Simulation summary

MoSiC2 (P3m1), at 8 GPa by r²SCAN → V/N 11.2 A^3/atom
SnGe2Se3 (C2/m), +2.25% biaxial strain in the (010) plane, other dimensions held by GGA-PBE → ΔE vs. the undeformed cell 7.511 meV atom⁻¹, mean in-plane stress (negative in compression) 1.934 GPa
Zr5TiN6 (C2/m), +3% uniaxial strain along [001] by LDA → calculated band gap E_g 0.00 eV
ordered PbSe0.5Te0.5 (P3m1), on the lattice of Hg2SeTe by GGA-PBE → nearest-neighbor distance averaged over all atoms 2.958 Å, average Pb-site bond length (4 nearest neighbors) 3.104 Å
CoPtNi6 (Fm-3m) by GGA-PBEsol → enthalpy of formation -0.01 eV atom⁻¹
GaAl2As3 (Imm2), at 1.5 GPa by GLLB-SC → calculated band gap E_g 2.41 eV
PbBF4I (F-43m) by PET-MAD-S 1.6 (machine-learned potential) → enthalpy of formation -2.43 eV atom⁻¹
layered α-LiAlO2, -1.2% biaxial strain in the (0001) plane by GGA-PBE → lowest Γ-point phonon frequency excluding acoustic modes (imaginary reported as negative) 242.9 cm⁻¹, average high-frequency dielectric constant 3.082